Simulation summary

Crystal & System & Method & Remark & Result \\
\hline
polar o-ZrO2 with 6.25% of the cations replaced by Eu and 1.56% of the O sites left vacant as compensation & stress-free, one quasi-random Zr30Eu2O63 cell, lowest unconstrained path found for polarization reversal in 32 formula units & r2SCAN+rVV10 & not checked against measurements & ferroelectric switching energy barrier 14.8 meV per formula unit \\
polar o-Hf0.5Zr0.5O2 with 3.12% of the cations replaced by Be and 1.56% of the O sites left vacant as compensation & (111) film at +2% biaxial strain, one quasi-random Zr16Hf15BeO63 cell, lowest unconstrained path found for polarization reversal in 32 formula units & DFT (PBEsol) & not checked against measurements; the saddle is unconfirmed & ferroelectric switching energy barrier 21.0 meV per formula unit \\
polar o-HfO2 with 6.25% of the cations replaced by Sc and 1.56% of the O sites left vacant as compensation & (111) film at -2% biaxial strain, one quasi-random Hf30Sc2O63 cell, lowest unconstrained path found for polarization reversal in 32 formula units & DFT (PBEsol) & not checked against measurements & ferroelectric switching energy barrier 30.6 meV per formula unit \\
wurtzite Al0.75Sc0.25N alloyed with Si at 8.33% of the metal sites and C at 8.33% of the non-metal sites & stress-free, one quasi-random Al32Sc12Si4C4N44 cell, lowest unconstrained path found for polarization reversal in 48 formula units & DFT-LDA & not checked against measurements & ferroelectric switching energy barrier 82.7 meV per formula unit \\
polar o-ZrO2 with 6.25% of the cations replaced by In and 1.56% of the O sites left vacant as compensation & (001) film at 0% biaxial strain, one quasi-random Zr30In2O63 cell, uniform polarization reversal through the tetragonal structure & r2SCAN+rVV10 & not checked against measurements & ferroelectric switching energy barrier 31.8 meV per formula unit; energy offset of the reversed-polarization state from the starting state, without dopant migration 0.7 meV per formula unit; spontaneous polarisation along c, taken as half the switched charge 49.5 μC/cm² \\
cation-codoped polar orthorhombic ZrO2 containing La (6.25% of cation sites) and W (3.12% of cation sites) & stress-free, one quasi-random Zr29La2WO64 cell, uniform polarization reversal with the polar and spacer layers swapping roles & HSE06 on r2SCAN+rVV10 geometries & not checked against measurements & ferroelectric switching energy barrier 25.2 meV per formula unit \\
wurtzite GaN co-doped with Zn (12.5% of cation sites) and Sn (12.5% of cation sites) & stress-free, one quasi-random Ga36Zn6Sn6N48 cell, uniform polarization reversal through the layered hexagonal structure & HSE06 on r2SCAN+rVV10 geometries & not checked against measurements & ferroelectric switching energy barrier 402.1 meV per formula unit \\
wurtzite AlN co-doped with Zn (16.7% of cation sites) and Si (16.7% of cation sites) & (0001) film at 0% biaxial strain, one quasi-random Al32Zn8Si8N48 cell, lowest unconstrained path found for polarization reversal in 48 formula units & DFT (PBEsol) & not checked against measurements & ferroelectric switching energy barrier 90.6 meV per formula unit \\
Hf0.75Zr0.25O2:Ti (Pca2₁, Ti on 6.25% of cation sites) & stress-free, one quasi-random Hf23Zr7Ti2O64 cell, uniform polarization reversal through the tetragonal structure & DFT (PBEsol) & not checked against measurements & ferroelectric switching energy barrier 64.4 meV per formula unit; energy offset of the reversed-polarization state from the starting state, without dopant migration 1.4 meV per formula unit; spontaneous polarisation along c, taken as half the switched charge 54.6 μC/cm² \\
Hf-doped wurtzite Al0.75Sc0.25N with Hf on 6.25% of cation sites and charge-compensating vacancies on 2.08% of cation sites & (0001) film at -1% biaxial strain, one quasi-random Al32Sc12Hf3N48 cell, lowest unconstrained path found for polarization reversal in 48 formula units & r2SCAN+rVV10 & not checked against measurements & ferroelectric switching energy barrier 64.9 meV per formula unit \\
wurtzite Zn0.67Mg0.33O with 4.17% Be on the cation sublattice & stress-free, one quasi-random Zn30Mg16Be2O48 cell, lowest unconstrained path found for polarization reversal in 48 formula units & r2SCAN+rVV10 & not checked against measurements & ferroelectric switching energy barrier 55.6 meV per formula unit \\
cation-codoped polar orthorhombic ZrO2 containing Al (6.25% of cation sites) and Ta (6.25% of cation sites) & (001) film at -2% biaxial strain, one quasi-random Zr28Al2Ta2O64 cell, uniform polarization reversal with oxygen crossing the cation planes, through Pbcm & DFT-LDA & not checked against measurements & ferroelectric switching energy barrier 109.8 meV per formula unit; energy offset of the reversed-polarization state from the starting state, without dopant migration 1.0 meV per formula unit; spontaneous polarisation along c, taken as half the switched charge 70.7 μC/cm² \\